Computed values

[HSE06 hybrid DFT] ordered Cs₃Au₂Br₀.₅Cl₀.₅ (I4/mmm) (remark: doubtful: it includes the strain energy of another functional's geometry): energy of mixing from Cs3Au2Br and Cs3Au2Cl in the P4/mmm structure = 1.446 meV/atom